formula	symmetry	method	volume [Å3/atom]
MnSn	Pnma, orthorhombic	r²SCAN	19.9
Mg8Mo16PoO55	P1, triclinic	HSE06	16.4